When BaGe [Cmcm] is calculated with r2SCAN (remark: doubtful), the mean magnitude of the group velocity on the Fermi surface is 3.690 10⁵ m/s.
We ran LDA on Mo4S3Se5 [Cm, no. 8] and found that its harmonic mean of the directional hole effective masses is 0.895 m0.